r2SCAN+rVV10 gives octafluorocyclobutane adsorbed on TiN(111), with a full layer of O in the places of the next N (coverage 1.08 per nm², intact) (remark: an idealized termination) a shortest nonbonded distance from adsorbate F to surface Ti of 3.37 Å.